First-principles data

- Sr<sub>4</sub>CN<sub>4</sub> (space group Pnma): DFT-r2SCAN B<sub>0</sub> 51 GPa
- AlTi<sub>2</sub>HfN (space group Cmcm): DFT-r2SCAN B<sub>0</sub> 155 GPa
- pyrite-type SiAs<sub>2</sub>: DFT-r2SCAN B<sub>0</sub> 90 GPa
- TlCa<sub>6</sub>Li<sub>2</sub> (space group P-62m): DFT-r2SCAN B<sub>0</sub> 19 GPa
- Zn<sub>2</sub>MoHf<sub>3</sub> (space group Cmmm): DFT-r2SCAN B<sub>0</sub> 130 GPa
- Zr8C4N3 (space group C2/m): DFT-PBEsol B<sub>0</sub> 226 GPa
- Cu2Au5In (space group P4/mmm): DFT-r2SCAN B<sub>0</sub> 138 GPa
- Nd<sub>2</sub>O<sub>2</sub>S (space group P-3m1): DFT-r2SCAN B<sub>0</sub> 115 GPa